First-principles data

[LDA] polar orthorhombic (Pca21) ZrO2 with Sc on 6.25% of the cation sites and compensating vacancies on 1.56% of the O sites, (001) film at +2% biaxial strain, one quasi-random Zr30Sc2O63 cell (remark: not checked against measurements): cell parameter a = 5.305 Å, b-axis length = 5.115 Å, cell parameter c = 4.975 Å
[r2SCAN] amorphous InGaZnO4, O atom (neighbours Zn at 2.07 Å (which has 4 O), In at 2.10 Å (5 O), In at 2.18 Å (5 O), In at 2.32 Å (4 O); 2.56 Å from the defect) at an O vacancy (charge +1; the missing O was bonded to 2 In, 1 Ga and 1 Zn; nearest metals Zn at 2.2 Å, In at 2.3 Å, In at 2.3 Å, Ga at 2.5 Å and Zn at 3.3 Å) (remark: not checked against measurements; a learned potential made the glass; the structure isn't a minimum in HSE06; it may ionize in a larger cell; this form is never the stable one in HSE06): A_iso(¹⁷O) = -93.0 MHz, ¹⁷O hyperfine principal value (smallest in magnitude) = -82.0 MHz, ¹⁷O HFC tensor principal value of intermediate magnitude = -83.0 MHz, oxygen-17 principal hyperfine parameter A of largest magnitude = -113 MHz
[HSE06 on r²SCAN geometries] a-In–Ga–Zn–O with cation ratio In:Ga:Zn = 2:1:1, O atom (bonded to 2 In and 2 Zn; 2.64 Å from the defect) at an O vacancy holding one H (charge +1; as H on metal; the missing O was bonded to 2 In, 1 Ga and 1 Zn; nearest metals In at 2.1 Å, Zn at 2.2 Å, In at 2.2 Å, Ga at 2.5 Å and Zn at 3.0 Å) (remark: such values missed their lab check; a learned potential made the glass): ¹⁷O quadrupolar coupling constant C_Q = -1.28 MHz
[scalar-relativistic r²SCAN] an isolated pair of neutral Na and Ni atoms, lowest electronic state found, classical scattering by the repulsive part of the potential, Ni striking Na at rest, by laboratory energy (remark: not checked against measurements): nuclear stopping cross-section S_n(E) at E = 355 eV = 383 eV Å², nuclear stopping cross-section S_n(E) at E = 1066 eV = 666 eV Å², nuclear stopping cross-section S_n(E) at E = 3553 eV = 1050 eV Å², nuclear stopping cross-section S_n(E) at E = 10659 eV = 1450 eV Å²
[r²SCAN with HSE06 band edges] Al₃YN₄ (No. 8), Mg dopant on an Y site, an ordered alloy (remark: this method missed its lab check): highest thermodynamically stable charge state = 1 e, lower end of the stable charge-state range = -1 e
[HISS] m-zirconium dioxide, In dopant on a Zr site, net spin 2 μB at charge +1 and 1 μB at charge 0 (remark: the same atoms are lower as another defect; the host itself traps this carrier about as well; this method missed its lab check): (1+/0) charge transition level above the VBM = 0.97 eV, (1+/0) charge transition level below the CBM = 5.16 eV
[a collision-limit estimate on PBE0-D3(BJ)] gas-phase reaction Hf(NEt2)(OMe)3 → Hf(OMe)3 + NEt2 (remark: not checked against measurements): log10 of the upper limit to the high-pressure-limit rate constant (s⁻¹) at 200 °C = -18.0, log10 of the upper limit to the high-pressure-limit rate constant (s⁻¹) at 300 °C = -11.1, log10 of the upper limit to the high-pressure-limit rate constant (s⁻¹) at 400 °C = -6.3
[harmonic transition-state theory on optB88-vdW//rev-vdW-DF2] reaction Ru(chd)(CO)3* → Ru(cyclo[CH2CHCHCHCHCH])(CO)3* + H* on Ru(0001), chd: 1,3-cyclohexadiene (remark: the same calculation in rev-vdW-DF2 missed its lab check on barriers): log10 of the forward rate constant in s⁻¹ at 200 °C = 9.7, log10 of the forward rate constant in s⁻¹ at 300 °C = 10.5, log10 of the forward rate constant in s⁻¹ at 400 °C = 11.0, 300 °C reverse rate constant per site at unit coverages, log10(k/s⁻¹) = 5.3, reactive sticking coefficient at 300 °C (log10) = 0.0
[binary-encounter-Bethe (BEB) theory on Hartree-Fock orbitals with an ωB97M-V threshold] gaseous GaMe2F, name: fluorodimethylgallium (remark: not checked against measurements): total ionisation cross section σ_ion for 100 eV electrons = 9.24 Å², total ionisation cross section σ_ion for 200 eV electrons = 7.80 Å², total ionisation cross section σ_ion for 500 eV electrons = 4.91 Å², total ionisation cross section σ_ion for 1000 eV electrons = 3.10 Å²
[CCSD(T)//ωB97X-D3(BJ)] gas-phase dissociative ionization e⁻ + MgCl(NMe2) → MgCl + NMe2⁺ + 2 e⁻ (remark: not checked against measurements; a ground state's spin is unsure; the ion is taken intact, though it has a lower isomer): thermochemical threshold E_th(0 K) = 11.88 eV
[r²SCAN+rVV10] 4-atom Mo cluster on TiN(111), with a full layer of O in the places of the next N, and H on one O in three, lowest heaped or upright form (remark: an idealized termination): minimum Mo-Mo interatomic distance in the cluster = 2.30 Å, shortest distance to a surface O atom = 1.99 Å, q_B(cluster) = 1.28 e, net Hirshfeld spin moment of the cluster = 1.7 μ_B, binding energy of the cluster to the surface, relative to the free cluster in the same frozen geometry (positive if bound) = 4.06 eV
[HISS] interstitial H in amorphous In-Ga-Zn oxide (In:Ga:Zn = 4:1:1) (remark: a learned potential made the glass; not checked against measurements): between-sample standard deviation of the +1/-1 thermodynamic transition level, with each charge state at its energetically most favorable site and the -1 state restricted to the hydride = 0.22 eV
[PBE0-D3(BJ)] gas-phase reaction V(NEtMe)4 + HF → VF(NEtMe)3 + HNEtMe: imaginary frequency of the transition state (absolute value) = 170 cm-1, d_TS(F-H), breaking bond = 1.254 Å, d_TS(V-N), breaking bond = 2.034 Å, TS N-H bond distance (bond being made) = 1.162 Å, TS V-F bond distance (bond being made) = 2.860 Å
[PBEsol on r²SCAN geometries] zirconium nitride (No. 225), 1/6[-1-12](111) slip (remark: not checked against measurements): γ_usf with in-plane atomic positions held fixed and relaxation along the plane normal = 1616 mJ/m², generalized stacking fault energy (GSFE) at the end of the slip path, relaxed only normal to the fault plane = 1158 mJ/m²
[scalar-relativistic Hartree-Fock] an isolated pair of neutral As and Ir atoms, lowest electronic state found, relative to the separate atoms (remark: not checked against measurements): interatomic potential at 0.8 Å = 520.6 eV, interatomic potential at 0.9 Å = 321.1 eV
[r²SCAN+rVV10] antipolar orthorhombic (Pbca) Hf0.5Zr0.5O2 with Gd on 6.25% of the cation sites and compensating vacancies on 1.56% of the O sites, clamped to the polar phase's (111) plane at -3% biaxial strain, in its own lowest orientation, one quasi-random Hf15Zr15Gd2O63 cell: average Bader charge per Gd atom = 2.18 e, average Bader charge per Hf atom = 2.72 e, average Bader charge per Zr atom = 2.68 e, average Bader charge per O atom = -1.35 e
[ωB97M-V//ωB97X-D3(BJ)] the gas-phase dissociation SnH2(OH)⁻ → SnH2 + OH⁻ (remark: not checked against measurements): E_diss at 0 K = 3.08 eV
[B2GP-PLYP-D3(BJ)//ωB97X-D3(BJ)] gaseous AsCl2(NEt2), name: dichloro(diethylamino)arsine (remark: not checked against measurements): vertical IE = 8.88 eV, electron affinity (adiabatic) = 1.32 eV, anion vertical detachment energy = 2.96 eV
[r²SCAN ΔSCF] amorphous form of In₂O₃, O atom (of a hydroxyl; neighbours In at 2.22 Å (which has 4 O), In at 2.28 Å (5 O), In at 2.47 Å (6 O); H at 0.980 Å; 0.98 Å from the defect) at an O vacancy holding two H (charge +2; as one H on metal and a hydroxyl; the missing O was bonded to 4 In; nearest metals In at 2.0 Å, In at 2.1 Å, In at 2.7 Å, In at 2.8 Å and In at 3.8 Å) (remark: a learned potential made the glass; without the cell's charged background, about 0.2 eV higher per unit of positive charge): oxygen 1s core-level binding energy minus its mean value in the film without defects = 1.77 eV
[HSE06 on r²SCAN geometries] a-In–Ga–Zn–O with cation ratio In:Ga:Zn = 2:1:2, O atom (bonded to 2 In and 1 Ga at 1.83 to 2.09 Å), defect-free, quenched sample 3 (remark: such values missed their lab check; a learned potential made the glass): ¹⁷O quadrupolar coupling constant C_Q = 5.69 MHz
[B3LYP-D4/C-PCM] intermediate in the aqueous oxidation of the Si-Ge bond of Si(GeH3)(OH)2-GeH3 (a cluster model of SiGe) by HOCl, 3 further explicit waters, etchant at 1 mol/L, multistep oxidation; at this point: adduct: length of the Si–Ge bond to the leaving group = 2.436 Å
[HSE06 (relaxed in HSE06)] one added water molecule (whole or as two hydroxyls) in amorphous In-Zn oxide (In:Zn = 1:2), mean over sites beside voids, Fermi level at the conduction band minimum, against water vapour (remark: a learned potential made the glass; not checked against measurements, and a related check on crystals missed; without dispersion): formation energy (charge 0, as two hydroxyls) = -0.82 eV, formation energy (charge 0, as a whole molecule) = -0.15 eV
[r²SCAN+rVV10] wurtzite GaN alloyed with Sb at 33.3% of the cation sites, stress-free, one quasi-random Ga32Sb16N48 cell, single domain (remark: not checked against measurements): elastic constant C11 = 223 GPa, elastic constant C12 = 89 GPa, elastic constant C13 = 82 GPa, elastic constant C33 = 145 GPa, elastic constant C44 = 48 GPa
[r2SCAN] Zr→Ni substitution (Zr in place of Ni) at the Σ3 (112)[1-10] symmetric tilt GB in CsCl-structure NiAl, one solute atom per 0.80 nm² (remark: not checked against measurements): change in Griffith work of interfacial separation per solute atom (Rice-Wang, negative if embrittling), solute at the energetically preferred site on either fracture surface = -1.66 eV, segregation-induced change in ideal work of fracture per unit area, solute at its most stable site on either fracture surface = -0.33 J/m^2, solute segregation energy to the free surface of NiAl, substitutional bulk reference, most favourable site on either fracture surface (negative favours segregation) = -2.62 eV
[HSE06-D3//r²SCAN+rVV10] RuO4 adsorbed on bare monoclinic WO3(001), coverage 0.92 per nm², intact (remark: not checked against measurements): binding energy to the surface (negative if bound) = -0.81 eV
[scalar-relativistic LDA] isolated Ca⁰–Cd⁰ atom pair, lowest electronic state found, classical scattering by the repulsive part of the potential, by centre-of-mass energy (remark: not checked against measurements): momentum-transfer cross section at 100 eV = 4.27 Å², momentum-transfer cross section at 300 eV = 2.55 Å², momentum-transfer cross section at 1000 eV = 1.37 Å², momentum-transfer cross section at 3000 eV = 0.689 Å²
[r²SCAN+rVV10] hydroxyl-covered (0001) face of alpha-Al₂O₃ with 15.3 bridged OH groups/nm², band of the antisymmetric Si-Cl stretch of Cl bonded to Si (mixed with the skeletal bend at Si bonded to three Cl and O; 2 modes per cell) at the reacting site after the step O-H* + SiCl4 → O-SiCl3* + HCl, 1.4 nm² cell (remark: not checked against measurements; the product may have lower forms; less sure, as it couples to atoms that were held): infrared band strength per cell for out-of-plane polarisation = 2.1 km/mol
[rev-vdW-DF2 on r²SCAN+rVV10 geometries] hydrogenated amorphous carbon (a-C:H, 36 at.% H, C₉₆H₅₄ cell), one triplet O2 molecule (remark: not checked against measurements; the glass is a bond-switching model; the search can miss sites where the gas takes an electron or reacts; in some cells another electronic state may be lower): median lowest-site insertion energy E_ins (5 cells, free-gas reference, negative = bound) = -0.33 eV
[ωB97M-V//ωB97X-D3(BJ)] gaseous Al(C5Me5)Me, name: methyl(pentamethylcyclopentadienyl)aluminium: Al 3s character of the excess-electron orbital in the rearranged anion = 43 %, Al 3p character of the excess-electron orbital in the rearranged anion = 27 %, C 2p character of the excess-electron orbital in the rearranged anion = 18 %, C 2s character of the excess-electron orbital in the rearranged anion = 4 %, fraction of the rearranged anion's excess-electron orbital lying outside the occupied free-atom shells = 5 %, rms radius of the added electron's orbital after rearrangement of the anion = 2.1 Å
[binary-encounter-Bethe (BEB) theory on Hartree-Fock orbitals with an ωB97M-V threshold] gaseous CuH(hfac), name: (hexafluoroacetylacetonato)hydridocopper (remark: not checked against measurements; Hartree-Fock's electronic state may differ from DFT's): maximum total EI cross section = 17.3 Å², incident electron energy at maximum ionization cross section = 114 eV
[r²SCAN+rVV10] Mo(110) at a terrace loading of 0.9 Cl/nm², etch step *MoO2 + *Cl → MoO2Cl(g) (the Mo is an adatom, and takes Cl from the terrace), 1.12 nm² cell (remark: not checked against measurements; no saddle was found; the open-shell product is less sure): E_a = 6.48 eV
[r²SCAN+rVV10] polar orthorhombic HfO₂ (space group 29) with cation-site In at 6.25% and compensating O vacancies on 1.56% of the O sublattice, (111) film at +2% biaxial strain, one quasi-random Hf30In2O63 cell (remark: not checked against measurements): average clamped static dielectric constant = 23.1, low-frequency dielectric constant along the growth direction at constant strain = 21.1, mean electronic dielectric constant = 4.68, κ along the long axis a (static, fixed strain) = 19.6, static dielectric tensor component ε_22 at constant strain = 24.7, static dielectric constant parallel to the polarization axis c at constant strain = 24.8